Computed values

Calculations on InGa₅TeSe₂S₃ (Cm, No. 8) with rev-vdW-DF2 yield a cell volume per atom of 25 Å³ per atom.